formula  space group  system  functional  remark  result
Cd2OSe  I-42d  (110) surface, 7.9 Å film  DFT-LDA  doubtful: it includes the strain energy of another functional's geometry  surface energy γ 0.6 J/m²
zirconium(IV) selenide (ZrSe₂)  Pca2₁, #29  chlorine substitutional on selenium (ClSe) (4-fold site), sublattice concentration 1/16  r2SCAN meta-GGA  -  substitutional energy 0.1 eV
Fe2CoNi3  Cmmm  (010) surface, 5.2 Å film  r2SCAN meta-GGA  -  density of states within about 0.2 eV of the Fermi energy 0.872 states/eV per atom; largest on-site spin moment 3.263 Bohr magnetons
(001) PdYMg₂ surface  Cmcm, #63  slab thickness = 8.2 Å  HSE06 hybrid DFT  -  theoretical band gap 0.0 eV
(001) RuAsSe surface  P2₁/c, #14  slab thickness = 11.3 Å  HSE06 hybrid DFT  doubtful: it includes the strain energy of another functional's geometry  surface energy γ 1.1 J/m²
(010) ordered Cs₀.₅K₀.₅C surface  Pnma, #62  slab thickness = 11.7 Å  HSE06 hybrid DFT  -  theoretical Eg^dir 3.380 eV
(100) Zn₂CuAg surface  I4̄m2, #119  slab thickness = 9.3 Å  PET-MAD-S 1.6 (machine-learned potential)  -  surface energy γ 1.2 J/m²
ZnAgYLa  F4̄3m, #216  -  GGA-PBEsol  -  minimum optical phonon frequency ω_min at the Γ point (imaginary modes negative) 77.40 cm-1